Crystal & Case & Theory & Remark & Result \\
\hline
rhombohedral Ga$_2$O$_3$(01$\bar{1}$2)/rhombohedral AgScO$_2$(0001) & - & r2SCAN+rVV10 with HSE06 band edges & - & valence band step from AgScO$_2$ to Ga$_2$O$_3$ -3.33 eV; conduction band step from AgScO$_2$ to Ga$_2$O$_3$ -2.22 eV \\
trigonal MgAl$_2$C$_2$(0001) covered by cubic SnTe(111) & - & r2SCAN+rVV10 & - & W$_{sep}$ 0.45 J/m^2; shortest nearest-neighbor distance across the interface 2.79 Å; interfacial dipole 0.32 eV \\
NiAl(110) on NbN(110) (rock salt structure) & - & r2SCAN+rVV10 & - & interfacial separation 1.90 Å \\
Ta(110) coating on BaO(001) & - & r2SCAN+rVV10 & - & interfacial separation 2.28 Å \\
a-Ti$_{0.8}$Sc$_{0.2}$O$_{1.9}$ on an InAs substrate & - & dielectric-dependent PBE0 & a learned potential made the glass; this method failed its lab check & theoretical E$_g$,ins 4.771 eV \\
C54-TiSi$_2$(311)//Si(111) interface, In on Si site & 0.43×10¹⁴/cm² & DFT (r2SCAN) & an idealized interface; this method failed its lab check & n-SBH shift relative to the undoped interface 0.02 eV \\
crystalline MoTa/a-Al$_2$O$_3$ stack, with 2 interfacial O atoms per nm² & - & r2SCAN with HSE06 band edges & a learned potential made the glass; doubtful & p-type SBH 4.272 eV \\
AlTl/a-SiO$_2$ stack & - & DFT (r2SCAN) & a learned potential made the glass & metal gate effective work function 3.786 eV; work function of the separated electrode 3.739 eV; work of separation with slabs frozen at the interface geometry 0.118 J/m^2 \\
BP(001)–Hf interface & - & r2SCAN with HSE06 band edges & this method failed a lab check: a barrier's change between two contacts on one III–V crystal; this method failed a lab check: a barrier's change between two nitrides or other such compounds on Si or Ge & n-type SBH 0.57 eV; p-type SBH 1.38 eV \\
trigonal PtSe$_2$(0001)/α-CdP$_2$(100) interface & - & r2SCAN+rVV10 with HSE06 band edges & this method failed a lab check: a barrier's change between two metals on one substrate & n-type SBH 1.67 eV; p-type SBH 0.44 eV \\
monoclinic LuNbO$_4$(010) covered by C-type Lu$_2$O$_3$(100) & - & r2SCAN+rVV10 & - & W$_{sep}$ 1.67 J/m^2; shortest nearest-neighbor distance across the interface 2.15 Å; interfacial dipole -0.24 eV \\
Al substituting for Si at the Si(001)/SiO$_2$ interface (graded model) & 0.42×10¹⁴/cm² & DFT (r2SCAN) & includes band bending; an idealized interface; this method failed its lab check & electron potential energy step due to the dopant, SiO$_2$ side minus Si side 0.28 eV \\
O-terminated diamond(110)–Re interface & - & DFT (r2SCAN) & - & interface energy E$_{int}$ 0.86 J/m^2 \\
rhombohedral GeSb$_2$Te$_4$(0001) covered by D022 NbGa$_3$(112) & - & r2SCAN+rVV10 & this method failed a lab check: work of separation & W$_{sep}$ 0.85 J/m^2 \\
Fm-3m Yb(111) on Fm-3m CaF2(111) & - & r2SCAN+rVV10 & this method failed a lab check: work of separation & W$_{sep}$ 0.87 J/m^2 \\
Sn_Si substitutional impurity at the NiSi$_2$(001)∥Si(001) interface & 1.69×10¹⁴/cm² & hybrid DFT (HSE06) & an idealized interface; the same calculation in r2SCAN failed its lab check & Schottky barrier height for electrons 0.30 eV; Φ$_{Bp}$ 0.85 eV \\
Ge_Si substitutional impurity at the PtSi(001)∥Si(001) interface & 0.84×10¹⁴/cm² & hybrid DFT (HSE06) & an idealized interface; the same calculation in r2SCAN failed its lab check & energy on the substitutional site in the interior of Si relative to the main interface site 0.14 eV; energy change on moving the impurity from the main interface site to a substitutional site in the third atomic layer of Si 0.08 eV; site energy when replacing a host atom in the second silicon atomic layer, with the main interface site taken as zero 0.03 eV; site energy w.r.t. the main interface site (substitutional, 1st Si atomic layer) 0.00 eV; energy difference ΔE (Si site in the bulk-like region of PtSi minus main interfacial site) 0.55 eV \\
Ni(111) coating on LiNbO$_3$(11$\bar{2}$0) & - & r2SCAN+rVV10 with HSE06 band edges & - & n-type SBH 1.04 eV \\
P41212 SiO2(101) on P63/mmc WS2(0001) & - & r2SCAN+rVV10 & - & W$_{sep}$ 0.31 J/m^2; shortest nearest-neighbor distance across the interface 2.69 Å; interfacial dipole 0.51 eV \\
C2/m CuAl(001) on P4/nmm PrOI(001) & - & r2SCAN+rVV10 & this method failed a lab check: work of separation & W$_{sep}$ 0.39 J/m^2 \\
P42/mmc PtS(101) on Ia-3 Sc2O3(100) & - & r2SCAN+rVV10 with HSE06 band edges & - & valence band step from Sc$_2$O$_3$ to PtS 2.36 eV; conduction band step from Sc$_2$O$_3$ to PtS -1.76 eV \\
AlN(10$\bar{1}$0)–GdB$_2$ interface & - & DFT (r2SCAN) & - & interface energy E$_{int}$ 1.81 J/m^2 \\
6H-SiC(0001)–RhBi interface & - & r2SCAN with HSE06 band edges & this method failed its lab check & n-type SBH 1.04 eV; p-type SBH 1.87 eV \\
spinel Co$_3$O$_4$(100)/cubic ZnGa$_2$O$_4$(100) & - & r2SCAN+rVV10 with HSE06 band edges & - & valence band step from ZnGa$_2$O$_4$ to Co$_3$O$_4$ 1.37 eV; conduction band step from ZnGa$_2$O$_4$ to Co$_3$O$_4$ 0.15 eV \\
Fd-3m C(111) on Im-3m W(111) & - & r2SCAN+rVV10 & this method missed its lab check & total (electronic + ionic) dielectric constant of the film's bulk phase along the interface normal 5.79; optical permittivity ε$_{opt}$ of the film material (bulk crystal, along the film normal) 5.79 \\
InAs/In$_{0.3125}$Ga$_{0.6875}$As$_{0.1875}$Sb$_{0.8125}$ heterojunction on a (001) InAs substrate & - & HSE06 + SOC & - & conduction band step from InAs to In$_{0.3125}$Ga$_{0.6875}$As$_{0.1875}$Sb$_{0.8125}$ 0.600 eV; valence band step from In$_{0.3125}$Ga$_{0.6875}$As$_{0.1875}$Sb$_{0.8125}$ to InAs -0.599 eV; theoretical bandgap of InAs 0.300 eV; theoretical bandgap of In$_{0.3125}$Ga$_{0.6875}$As$_{0.1875}$Sb$_{0.8125}$ 0.301 eV \\
tetragonal WB(001) covered by hexagonal YB$_2$(10$\bar{1}$1) & - & r2SCAN+rVV10 & - & W$_{sep}$ 3.30 J/m^2; shortest nearest-neighbor distance across the interface 1.76 Å; work function difference (YB$_2$ minus WB) -1.35 eV \\
MgS0.3125Se0.25Te0.4375/Cd0.3125Mg0.6875S0.5625Te0.4375 on GaSb(110) & - & HSE06 + SOC & - & conduction band step from MgS$_{0.3125}$Se$_{0.25}$Te$_{0.4375}$ to Cd$_{0.3125}$Mg$_{0.6875}$S$_{0.5625}$Te$_{0.4375}$ -0.429 eV; valence band step from Cd$_{0.3125}$Mg$_{0.6875}$S$_{0.5625}$Te$_{0.4375}$ to MgS$_{0.3125}$Se$_{0.25}$Te$_{0.4375}$ -0.165 eV; theoretical bandgap of MgS$_{0.3125}$Se$_{0.25}$Te$_{0.4375}$ 2.751 eV; theoretical bandgap of Cd$_{0.3125}$Mg$_{0.6875}$S$_{0.5625}$Te$_{0.4375}$ 2.158 eV \\
Sb(0001) coating on YF$_3$(010) & - & r2SCAN+rVV10 & this method failed a lab check: a work of adhesion's change between two substrates & W$_{sep}$ 0.24 J/m^2; metal–substrate work of adhesion W$_a$ (not exceeding 2σ_metal) 0.24 J/m^2; contact angle 102 degrees \\
Re(0001) on HfO2(110) (polar orthorhombic hafnia structure) & - & r2SCAN+rVV10 with HSE06 band edges & - & n-type SBH 2.30 eV \\
cubic In$_2$O$_3$(100) covered by cubic ZrN(100) & - & r2SCAN+rVV10 & - & shortest nearest-neighbor distance across the interface 1.88 Å \\
orthorhombic BiVO$_4$(010) covered by monoclinic HfZrO$_4$(001) [ferroelectric hafnia (100)] & - & r2SCAN+rVV10 & - & W$_{sep}$ 1.96 J/m^2; shortest nearest-neighbor distance across the interface 2.29 Å; interfacial dipole 0.43 eV \\